Calculated properties

We ran transition-state theory on ωB97M-V//r²SCAN+rVV10 on trihydrido(trimethylamine)aluminium adsorbed on a full inhibitor layer of (dimethylamino)trimethylsilane (bound by SiMe3(NMe2) + H* → SiC3H9* + C2H7N; 2.8 per nm²) on non-crystalline SiO2 with 4.1 surface OH groups per square nanometer (10 Pa gas pressure, 1.45 nm² cell) (remark: not checked against measurements; one patch of a glass that a learned potential made; the slab has a lower form; with estimated vibrations) and found that its log₁₀ of the equilibrium fractional surface coverage of the undissociated molecule at 250 °C, reactions excluded is -8.2.

When the reaction Hf(OtBu)4 → Hf(OtBu)3* + OtBu* (Hf(OtBu)4 = tetrakis(tert-butoxo)hafnium) on bare TiN(100) (1.78 nm² cell, gas at 10 Pa) is calculated with transition-state theory on optB88-vdW//r²SCAN+rVV10 (remark: r2SCAN+rVV10 missed its lab check on sticking probabilities; crowded by its periodic images; the product can fall back, so it assumes a further step that takes 1 s), the log10 of the net rate per site in s⁻¹ at 150 °C, ignoring competing reactions is -8.7, the log10 of the net rate per site in s⁻¹ at 250 °C, ignoring competing reactions is -6.6, the log10 of the net rate per site in s⁻¹ at 350 °C, ignoring competing reactions is -5.2 and the log10 of the net rate per site in s⁻¹ at 450 °C, ignoring competing reactions is -4.2.

We ran transition-state theory on HSE06-D3(BJ)//r²SCAN+rVV10 on Hf(NO3)4 adsorbed on a full inhibitor layer of (dimethylamino)trimethylsilane (bound by SiMe3(NMe2) + H* → SiC3H9* + C2H7N; 2.5 per nm²), less one molecule per cell, on amorphous HfO2 with 6.7 OH per nm² (1.19 nm² cell, gas at 10 Pa) (remark: not checked against measurements; one patch of a glass that a learned potential made; with estimated vibrations) and found that its log₁₀ of the equilibrium fractional surface coverage of the undissociated molecule at 250 °C, reactions excluded is 0.0.

We ran transition-state theory on r²SCAN+rVV10 on the reaction Ru(tmm)(CO)3 → Ru(tmm)(CO)2* + CO* (Ru(tmm)(CO)3 = tricarbonyl(trimethylenemethane)ruthenium) at a full inhibitor layer of (dimethylamino)trimethylsilane (bound by SiMe3(NMe2) → SiC5H14N* + ½ H2; 2.0 per nm²) on bare (100) face of copper (10 Pa gas pressure, 1.01 nm² cell) (remark: not checked against measurements; with estimated vibrations) and found that its Arrhenius activation energy referenced to the adsorbed state at 250 °C is 1.69 eV, its log10 of the prefactor of the reaction from the adsorbed state in s⁻¹ at 250 °C is 12.8, its log10 of the first-order rate constant for reaction of the adsorbed species, in s⁻¹, at 250 °C is -3.5, its log10(k_rev/s⁻¹) at 250 °C is 5.0 and its log10 of the forward turnover frequency in s⁻¹ at 250 °C, neglecting the reverse reaction is -12.4.

We ran transition-state theory on optB88-vdW//r²SCAN+rVV10 on the reaction [C6H6N]* + HfCp2Me2 → Me* + [C6H6N]Hf(C5H5)2Me* (HfCp2Me2 = bis(cyclopentadienyl)dimethylhafnium) at a full inhibitor layer of aniline (bound by aniline → C6H6N* + ½ H2; 2.7 per nm²) on bare (110) face of tungsten (10 Pa gas pressure, 1.48 nm² cell) (remark: not checked against measurements; from a constrained structure, not a true saddle; with estimated vibrations) and found that its log10(k_rev/s⁻¹) at 250 °C is 8.9.

When H2O adsorbed on a full inhibitor layer of 1,3-dimethylimidazol-2-ylidene (bound by IMe → C5H7N2* + ½ H2; 3.8 per nm²) on bare Ru(0001) (1.57 nm² cell, gas at 10 Pa) is calculated with transition-state theory on rev-vdW-DF2//r²SCAN+rVV10 (remark: r2SCAN+rVV10 missed its lab check on layers' densities and losses; may be too slow, as its settled product isn't used), the log₁₀ of the equilibrium fractional surface coverage of the undissociated molecule at 250 °C, reactions excluded is -7.2.

When the reaction Ru(cymene)(chd·H)* + H2 → Ru(chd·H)(H2)* + cymene (with further changes of bonds) on Si(100)-(2×1), with one H on each dimer atom, carrying the product of Si-H* + Ru(cymene)(chd) → Si-Ru(cymene)(chd·H)* (10 Pa gas pressure, 1.18 nm² cell) is calculated with transition-state theory on rev-vdW-DF2//r²SCAN+rVV10 (remark: not checked against measurements; a lower path may exist; other bonds change too; the precursor's own reaction is doubtful; with estimated vibrations), the log10 of the net rate per site in s⁻¹ at 150 °C, ignoring competing reactions is -9.7, the log10 of the net rate per site in s⁻¹ at 250 °C, ignoring competing reactions is -7.0, the log10 of the net rate per site in s⁻¹ at 350 °C, ignoring competing reactions is -5.2 and the log10 of the net rate per site in s⁻¹ at 450 °C, ignoring competing reactions is -3.9.

We ran transition-state theory on r²SCAN+rVV10 on MoCl5 adsorbed on a full inhibitor layer of pinacolborane (bound by HBpin + H* → BC6H12O2* + H2; 2.7 per nm²), less one molecule per cell, on non-crystalline Al2O3 with 7.2 surface OH groups per square nanometer (10 Pa gas pressure, 1.11 nm² cell) (remark: not checked against measurements; one patch of a glass that a learned potential made; the slab has a lower form; with estimated vibrations) and found that its log₁₀ of the equilibrium fractional surface coverage of the undissociated molecule at 400 °C, reactions excluded is -4.8.

When tetrakis(dimethylamido)hafnium adsorbed on a full inhibitor layer of butanethiol (bound by BuSH → C4H9S* + ½ H2; 5.0 per nm²), less one molecule per cell, on Mo(110), with half a layer of O in threefold hollows (2×1) (1.82 nm² cell) is calculated with transition-state theory on optB88-vdW//r²SCAN+rVV10 (remark: not checked against measurements; the reference layer relaxed to a lower form; with estimated vibrations), the log10(k_des/s⁻¹) for molecular desorption at 150 °C is 9.2, the log10(k_des/s⁻¹) for molecular desorption at 250 °C is 11.1 and the log10(k_des/s⁻¹) for molecular desorption at 350 °C is 12.4.

When (tert-butyl)phosphine adsorbed on Cl-terminated Si0.5Ge0.5(100)-(2×1) (one Cl per dimer atom) (in-plane cell area 1.22 nm²) is calculated with optB88-vdW//r²SCAN+rVV10 (remark: not checked against measurements; a lower, reacted state exists; one random arrangement of the alloy), the adsorption energy for molecular (undissociated) adsorption, negative if favourable is -0.44 eV.